Computed values

LaCo3B2 (P6/mmm) by r2SCAN with spin–orbit coupling -> anisotropy constant K 0.029 MJ/m³, magnetocrystalline anisotropy (MCA) 0.0042 meV per magnetic atom
NbFeGa (Imma) by r2SCAN with spin–orbit coupling -> anisotropy constant K 0.55 MJ/m³, magnetocrystalline anisotropy (MCA) 0.15 meV per magnetic atom, μ₀H_a 2.2 T, hardness parameter κ 1.32, upper limit of the energy product 79 kJ/m³
Ti3Co2 (P4/mmm) by r2SCAN with spin–orbit coupling -> anisotropy constant K -0.021 MJ/m³, magnetocrystalline anisotropy (MCA) -0.0047 meV per magnetic atom
SrMnS2 (Cmcm) by r2SCAN with spin–orbit coupling -> anisotropy constant K 0.040 MJ/m³
Sc6Fe2Ag (Immm) by r2SCAN with spin–orbit coupling -> anisotropy constant K 0.0058 MJ/m³, magnetocrystalline anisotropy (MCA) 0.0033 meV per magnetic atom
L12 MnZn3 (Pm-3m) by r2SCAN with spin–orbit coupling -> anisotropy constant K 0.44 MJ/m³, magnetocrystalline anisotropy (MCA) 0.15 meV per magnetic atom
Fe3Rh2 (P4/mmm) by r2SCAN with spin–orbit coupling -> anisotropy constant K -0.19 MJ/m³, magnetocrystalline anisotropy (MCA) -0.026 meV per magnetic atom
Sc3MnC3 (Cmcm) by r2SCAN with spin–orbit coupling -> anisotropy constant K 0.031 MJ/m³, magnetocrystalline anisotropy (MCA) 0.018 meV per magnetic atom